| crystal | case | method | remark | mean adsorption energy per N atom (N taken from gaseous NH3 minus 3/2 H2, negative if exothermic) [eV] |
|---|---|---|---|---|
| N(ads) layer on the stepped Ir(211) surface | N coverage of 5.5 atoms/nm² | r2SCAN+rVV10 on rescaled rev-vdW-DF2 geometries | the same calculation in rev-vdW-DF2 missed its lab check on pure metals; metastable, as a structure with two adatoms bonded lies lower | 0.72 |
| N/TaSi2(10-12) with Si termination, N present as an atomic layer | N coverage of 9.8 atoms/nm² | RPBE on rescaled rev-vdW-DF2 geometries | the same calculation in rev-vdW-DF2 missed its lab check on pure metals; the layer reconstructs the surface, and other reconstructions may be lower | 0.30 |
| layer of atomic N on the ferromagnetic Ni(111) surface | N coverage of 4.2 atoms/nm² | r2SCAN+rVV10 on rescaled rev-vdW-DF2 geometries | the same calculation in rev-vdW-DF2 missed its lab check on pure metals | 0.83 |
| N(ads) layer on the stepped Ru(10-15) surface | N coverage of 9.9 atoms/nm² | BEEF-vdW on rescaled rev-vdW-DF2 geometries | the same calculation in rev-vdW-DF2 missed its lab check on pure metals; metastable, as a structure with two adatoms bonded lies lower | 0.48 |